Crystal	Space group	Method	Remark	Result
R-3m Ba3Nb2O8(01-12) on Pm-3m BaSnO3(110)	-	r2SCAN+rVV10 with HSE06 band edges	-	hole barrier from Ba3Nb2O8 into BaSnO3 0.108 eV; electron barrier from BaSnO3 into Ba3Nb2O8 3.71 eV
orthorhombic CaZrO3(010) contacted by cubic YMg(110)	-	r2SCAN+rVV10 with HSE06 band edges	this method failed a lab check: a barrier's change between two metals on one substrate	Φ_Bn 0.900 eV; Φ_Bp 4.73 eV
cubic SrTiO3(100) with an orthorhombic Na2S5(110) overlayer	-	r2SCAN+rVV10 with HSE06 band edges	-	hole barrier from Na2S5 into SrTiO3 1.42 eV; electron barrier from SrTiO3 into Na2S5 0.866 eV
Nb3V on amorphous Al2O3	-	r2SCAN meta-GGA	a learned potential made the glass	electrode work function (WF) after interface cleavage 3.87 eV; work of separation with slabs frozen at the interface geometry 2.97 J m⁻²
single-layer SnSe in contact with Zr(0001)	-	r2SCAN+rVV10 with HSE06 band edges	the sheet didn't stay whole; this method failed a lab check: a barrier's change between two contacts, against spectra	Φ_Bn 0.875 eV; Φ_Bp 0.670 eV
CoAl(110) on a Ti-terminated Ti2AlC(0001) (211 MAX type) substrate	-	r2SCAN+rVV10	-	interface separation energy 4.74 J m⁻²; adhesion work (no more than twice the surface energy of the metal) 4.74 J m⁻²; contact angle (CA) 39.4 °; interfacial distance 2.28 Å
fcc Ni(100)/tetragonal Ti5Si4(001) stack	-	r2SCAN+rVV10	-	work of separation per unit area 4.39 J m⁻²; smallest cross-interface atomic separation 2.20 Å; Φ(Ni) − Φ(Ti5Si4) 0.779 eV
pyrochlore Bi2Ir2O7(100)/cubic TaN(100) stack	-	r2SCAN+rVV10	-	work of separation per unit area 3.36 J m⁻²; smallest cross-interface atomic separation 1.78 Å; Φ(Bi2Ir2O7) − Φ(TaN) 1.86 eV
monolayer WS2 stacked on monolayer PtTe2	-	r2SCAN+rVV10 with HSE06 band edges	-	electron barrier from PtTe2 into WS2 0.138 eV
CaSr6H12	R-3	r2SCAN meta-GGA	-	largest atomic magnetic moment 0.03 μB; magnetisation μ_0M 0.05 T; abs(P(E_F)) 36 %
monoclinic Hf2Te(001)/tetragonal AuI(001) stack	-	r2SCAN+rVV10	-	smallest cross-interface atomic separation 2.80 Å; interfacial dipole -0.998 eV
Pb(111) on GeO2(110) (rutile structure)	-	r2SCAN+rVV10	-	interfacial distance 2.44 Å
perovskite YCrO3(110)/trigonal SiO2(10-10) stack	-	r2SCAN+rVV10	-	smallest cross-interface atomic separation 1.63 Å
fluorite CaF2(110)/M'-GdTaO4(001) stack	-	r2SCAN+rVV10	-	work of separation per unit area 1.05 J m⁻²; smallest cross-interface atomic separation 2.22 Å; interfacial dipole -1.88 eV
single-layer phosphorene in contact with Ga(010)	-	r2SCAN+rVV10	the sheet didn't stay whole	unrelaxed interfacial cleavage energy 1.21 J m⁻²; interlayer distance 2.41 Å; WF of the contact 4.88 eV; VL shift on addition of the two-dimensional layer -0.0391 eV
P-6m2 WN(0001) on Pnma Ni2Si(001)	-	r2SCAN+rVV10	-	work of separation per unit area 5.56 J m⁻²; smallest cross-interface atomic separation 2.43 Å; Φ(WN) − Φ(Ni2Si) 0.752 eV
orthorhombic PbZrO3(100) with an orthorhombic BaH2(100) overlayer	-	r2SCAN+rVV10 with HSE06 band edges	-	hole barrier from BaH2 into PbZrO3 0.514 eV; electron barrier from PbZrO3 into BaH2 0.864 eV
BiBa6P3	P2_1/m	HSE06 hybrid DFT	-	computed direct band gap 0.97 eV; computed electronic band gap E_g with SOC included 0.78 eV
BaGeS3	P2_1/c	r2SCAN+rVV10	-	incompressibility 31 GPa
ordered ZnTe0.5Se0.5	R3m	r2SCAN+rVV10	-	formation enthalpy -0.7 eV per atom
sillenite Bi12GeO20(110)/cubic Tm2O3(110) stack	-	r2SCAN+rVV10	-	work of separation per unit area 1.34 J m⁻²; smallest cross-interface atomic separation 2.18 Å; interfacial dipole 0.934 eV
tetragonal ZnCN2(110)/tetragonal InGaP2(100) [zincblende (110)] stack	-	r2SCAN+rVV10	-	work of separation per unit area 0.497 J m⁻²; smallest cross-interface atomic separation 2.29 Å; interfacial dipole 0.195 eV
Al2NbTi3C2	P3m1	r2SCAN meta-GGA	-	net magnetic moment μ 0.0 μB/atom
hexagonal Ti2AlC(0001)/trigonal MgBr2(0001) stack	-	r2SCAN+rVV10	-	smallest cross-interface atomic separation 3.69 Å; interfacial dipole 0.400 eV